Computed values

gas-phase dissociative electron attachment e⁻ + SiH2(OMe) → SiH2 + OCH3⁻ | PBE0-D3(BJ)//ωB97X-D3(BJ) (remark: not checked against measurements) | thermochemical threshold E_th(0 K): 2.34 eV
the gas-phase dissociative electron attachment e⁻ + CrO2Br2 → CrO2Br⁻ + Br | ωB97M-V//ωB97X-D3(BJ) (remark: not checked against measurements; unsure, as CCSD(T) disagrees; the double hybrid and the other functionals disagree) | thermochemical threshold E_th(0 K): -1.61 eV
gas-phase dissociative ionization e⁻ + BMe3(NCMe) → BMe2(NCMe)⁺ + CH3 + 2 e⁻, NCMe: acetonitrile | CCSD(T)//ωB97X-D3(BJ) (remark: not checked against measurements) | thermochemical threshold E_th(0 K): 8.47 eV
gas-phase dissociative ionization e⁻ + GeMe2(OH)2 → GeMe(OH)2⁺ + CH3 + 2 e⁻ | ωB97M-V//ωB97X-D3(BJ) (remark: not checked against measurements) | thermochemical threshold E_th(0 K): 10.33 eV
gas-phase dissociative electron attachment e⁻ + Hdmpd → (CH3)2CCHCCH2 + CH3⁻, parent molecule: 2,4-dimethyl-1,3-pentadiene | PBE0-D3(BJ)//ωB97X-D3(BJ) (remark: not checked against measurements) | thermochemical threshold E_th(0 K): 3.58 eV
appearance of Br⁺ from gaseous MoCl₂Br₂ under electron impact (co-products: MoCl₂Br + 2 e⁻) | r2SCAN-D4//ωB97X-D3(BJ) (remark: not checked against measurements) | thermochemical threshold E_th(0 K): 14.91 eV
gas-phase dissociative electron attachment e⁻ + Ge(dmamp) → Ge + dmamp⁻, dmamp: 1-dimethylamino-2-methyl-2-propoxo | B2GP-PLYP-D3(BJ)//ωB97X-D3(BJ) (remark: not checked against measurements; an atom's spin-orbit lowering may be too small) | thermochemical threshold E_th(0 K): 2.47 eV
the gas-phase dissociative electron attachment e⁻ + Mo(PF3)2 → Mo(PF3) + PF3⁻ | B2GP-PLYP-D3(BJ)//ωB97X-D3(BJ) (remark: not checked against measurements; a ground state's spin is unsure) | thermochemical threshold E_th(0 K): 2.17 eV
appearance of H⁺ from gaseous AsH(CF₃) under electron impact (co-products: As(CF₃) + 2 e⁻) | PBE0-D3(BJ)//ωB97X-D3(BJ) (remark: not checked against measurements) | thermochemical threshold E_th(0 K): 16.51 eV
gas-phase ion-pair formation e⁻ + BH2(tBu) → BH2⁻ + tBu⁺ + e⁻ | B2GP-PLYP-D3(BJ)//ωB97X-D3(BJ) (remark: not checked against measurements; a ground state's spin is unsure) | thermochemical threshold E_th(0 K): 10.54 eV
gas-phase dissociative ionization e⁻ + TiCpF2 → TiF2⁺ + Cp + 2 e⁻ | PBE0-D3(BJ)//ωB97X-D3(BJ) (remark: not checked against measurements) | thermochemical threshold E_th(0 K): 11.98 eV
the gas-phase ion-pair formation e⁻ + CoOBr → CoO⁺ + Br⁻ + e⁻ | ωB97M-V//ωB97X-D3(BJ) (remark: not checked against measurements) | thermochemical threshold E_th(0 K): 8.77 eV
appearance of F⁺ from gaseous TaFCl under electron impact (co-products: TaCl + 2 e⁻) | ωB97M-V//ωB97X-D3(BJ) (remark: not checked against measurements; includes a large, rough spin-orbit shift; a ground state's spin is unsure) | thermochemical threshold E_th(0 K): 23.88 eV
gas-phase dissociative electron attachment e⁻ + GaMe2(OCH2CF3) → GaMe2 + OCH2CF3⁻ | B2GP-PLYP-D3(BJ)//ωB97X-D3(BJ) (remark: not checked against measurements) | thermochemical threshold E_th(0 K): 1.90 eV
SiH₃⁻ + In(SiH₃) fragmentation channel in DEA to gaseous In(SiH₃)₂ | PBE0-D3(BJ)//ωB97X-D3(BJ) (remark: not checked against measurements) | thermochemical threshold E_th(0 K): -0.02 eV
gas-phase dissociative electron attachment e⁻ + GaH2Me → GaHMe + H⁻ | ωB97M-V//ωB97X-D3(BJ) (remark: not checked against measurements) | thermochemical threshold E_th(0 K): 2.65 eV
the gas-phase dissociative ionization e⁻ + SiH(SH) → SiH + SH⁺ + 2 e⁻ | B2GP-PLYP-D3(BJ)//ωB97X-D3(BJ) (remark: not checked against measurements) | thermochemical threshold E_th(0 K): 14.04 eV
gas-phase dissociative electron attachment e⁻ + InEt(hmds) → InEt + hmds⁻, hmds: bis(trimethylsilyl)amido | ωB97M-V//ωB97X-D3(BJ) (remark: not checked against measurements) | thermochemical threshold E_th(0 K): -0.48 eV
gas-phase dissociative ionization e⁻ + InH(OMe)2 → InH(OMe)⁺ + OCH3 + 2 e⁻ | ωB97M-V//ωB97X-D3(BJ) (remark: not checked against measurements) | thermochemical threshold E_th(0 K): 10.06 eV
gas-phase ion-pair formation e⁻ + AlMe2(CH2tBu) → AlMe(CH2tBu)⁺ + CH3⁻ + e⁻ | ωB97M-V//ωB97X-D3(BJ) (remark: not checked against measurements) | thermochemical threshold E_th(0 K): 9.15 eV
gas-phase dissociative ionization e⁻ + TeH(vinyl) → Te(vinyl)⁺ + H + 2 e⁻ | PBE0-D3(BJ)//ωB97X-D3(BJ) (remark: not checked against measurements) | thermochemical threshold E_th(0 K): 10.79 eV
gas-phase dissociative electron attachment e⁻ + AlH2(OMe) → AlH(OMe) + H⁻ | PBE0-D3(BJ)//ωB97X-D3(BJ) (remark: not checked against measurements) | thermochemical threshold E_th(0 K): 2.78 eV
formation of a rearranged Hf(O)H⁺ ion via e⁻ + Hf(O)H₂ → Hf(O)H⁺ + H + 2e⁻ in the gas phase | CCSD(T)//ωB97X-D3(BJ) (remark: not checked against measurements) | thermochemical threshold E_th(0 K): 10.44 eV
gas-phase ion-pair formation e⁻ + AlMe2(OH) → AlMe2⁺ + OH⁻ + e⁻ | PBE0-D3(BJ)//ωB97X-D3(BJ) (remark: not checked against measurements) | thermochemical threshold E_th(0 K): 9.99 eV